First-principles data

With r2SCAN, we obtain for ScPb2BiO6 [Amm2] (remark: doubtful: the gap is so narrow that the bands may be crossed or inverted) a calculated lowest direct bandgap of 0.097 eV.
Calculations on CdZnSnO4 [Pmma] with PBEsol (remark: doubtful) yield a harmonic mean of the directional hole effective masses of 3.008 m_e.
Calculations on Bi4O3Se3 [C2] (on the lattice of Bi4O3S3) with PBE+D3(BJ) yield a mean nearest-neighbor separation of 2.425 Å and a mean first-shell distance at the Se site of 2.818 Å.
With PBEsol, we obtain for Nb3CrN4 [Imm2] (at 3 GPa) a longest Nb bond length in the first coordination shell of 2.238 Å and a ΔV/V of -0.869 %.
Calculations on ordered W0.5Mo0.5GeSi [C2/m] (under biaxial strain of +1.5% in the (010) plane, other dimensions fixed) with PET-OMAD-S (machine-learned potential) yield an energy relative to the unstrained structure of 9.244 meV/atom and a mean biaxial stress (tension positive) of 6.751 GPa.
With rVV10, we obtain for SnGe7Se8 [Cm] (+1.6% biaxial strain in the (001) plane) a V/N of 26 Å^3/atom.
With PBEsol, we obtain for W2MoSi6 [C2/m] (under biaxial strain of +1% in the (001) plane, other dimensions fixed) (remark: doubtful: the average over energy may be far from the value at the Fermi level itself, and can even change the other way) a density of electronic states g(E) within roughly 0.2 eV on either side of the Fermi level of 0.090 states/eV per atom.
Calculations on L10 CuNi (uniaxially strained by +2% along [100]) with PBE (remark: doubtful) yield a density of electronic states g(E) within roughly 0.2 eV on either side of the Fermi level of 1.273 states/eV per atom.
With WC, we obtain for AuAg2In [Fm-3m] (at 12 GPa) a calculated Eg of 0.0 eV.
With PBEsol, we obtain for CuAlSiO4 [I212121] (at 3 GPa) a V/N of 11 Å^3/atom.
With r2SCAN, we obtain for Hf3CN2 [P2_1/m] (ε_biax = +1% in the (001) plane) a longest C bond length in the first coordination shell of 2.285 Å and an εzz (z normal to the (001) plane) of -0.613 %.
Calculations on AgCuAl [C2/m] (ε_biax = +3% in the (001) plane) with PET-OMAD-S (machine-learned potential) yield a V/N of 14 Å^3/atom.